rhombohedral ZrBr [R-3m], (0001) biaxial strain, ε = +1.6% / PBE+D3(BJ) / mean Fermi speed: 1.679 10⁵ m/s / E_strained − E_unstrained: 5.113 meV atom⁻¹ / average in-plane stress (tensile positive): 2.133 GPa
ScNb3 [P2/m] / PBE (remark: doubtful) / mean Fermi speed: 3.106 10⁵ m/s
InGaNSb [R3m] / revTPSS (remark: doubtful) / mean Fermi speed: 4.441 10⁵ m/s
NiAs-type CrSb [P63/mmc], at 2.5 GPa / PBE (remark: doubtful) / mean Fermi speed: 4.342 10⁵ m/s
EuGe2-type CaSi2 [P-3m1] / r²SCAN (remark: doubtful) / mean Fermi speed: 6.493 10⁵ m/s
tetragonal Ag3Ni [I4/mmm] / LDA / mean Fermi speed: 6.075 10⁵ m/s
hexagonal TiN [P63/mmc] / PBEsol (remark: doubtful) / mean Fermi speed: 3.861 10⁵ m/s
MnFeTe2 [P-3m1] / LDA / mean Fermi speed: 3.010 10⁵ m/s / largest single-site spin moment (m_max): 3.392 Bohr magnetons